r²SCAN run on interstitial H near the interface of nitrided SiO2 on 4H-SiC(11-20), 1.5 Å deep in the amorphous SiO2 measured from interface #2, number of bonds: 1 to N for charge +1 e, 1 to Si for charge -1 e (remark: one site in one model; the defect moves or rebonds away from this site; its depth differs with its charge; the same calculation in HSE06 missed its lab check) finished: effective Hubbard correlation energy U of the defect at charge 0 = -1.75 eV
ωB97M-V//r2SCAN+rVV10 run on H-covered Si(001)-2×1, with its top three layers of Ge, reaction H* + H* → H2(g) (recombinative desorption; both atoms leave one Ge atom) with both atoms from the first of two neighbouring top atoms that aren't dimerised (GeH-H and GeH-H), surface cell area 2.36 nm² (remark: r2SCAN+rVV10 missed its lab check on barriers) finished: forward reaction barrier, Ea,fwd = 1.83 eV, activation energy of the reverse reaction starting from the adsorbed products = 0.62 eV